According to r²SCAN, NaBCl<sub>4</sub> [I-42m] has a conduction-band effective mass of 0.61 m0.
At the r2SCAN+rVV10 level, ThP<sub>2</sub>S<sub>6</sub> [P4<sub>2</sub>/m] shows a V<sub>zz</sub> at the Th nucleus of 14.7 ×10²¹ V/m², an EFG asymmetry parameter η at the Th site of 0.00, an unsigned quadrupole coupling constant (QCC) of Th of 1104 MHz, a position of the highest-frequency peak in the thorium NQR spectrum of 331 MHz, a V<sub>zz</sub> at the P nucleus of 1.53 ×10²¹ V/m² and an EFG asymmetry parameter η at the P site of 0.09.
At the r²SCAN level, Cr<sub>2</sub>FeNi [Pmmm] shows a ΔE<sub>f</sub> of 0.13 eV atom⁻¹.
At the r2SCAN+U level, ErCrTeO6 [P-31c] shows a Curie-Weiss temperature Θ<sub>CW</sub> (4f moments not included) of -32 K.